DFT results

compound	system	theory	remark	theoretical intrinsic coercivity from the steepest slope of the polarization-reversal path, forward [MV/cm]	backward intrinsic coercive field (maximum-slope estimate from the switching path) [MV/cm]
o-Hf0.5Zr0.5O2 (Pca2₁, polar)	(011) film at 0% biaxial strain, one quasi-random Hf16Zr16O64 cell, uniform polarization reversal with the polar and spacer layers swapping roles	DFT-r2SCAN	the same calculation in r2SCAN+rVV10 missed its lab check; real films switch at far lower fields	13.8	13.7
hexagonal wurtzite AlN with a cation-site Ca fraction of 2.08% and an anion-site O fraction of 2.08%	stress-free, one quasi-random Al47CaN47O cell, uniform polarization reversal through the layered hexagonal structure	DFT-PBEsol	the same calculation in r2SCAN+rVV10 missed its lab check; real films switch at far lower fields	26.5	26.6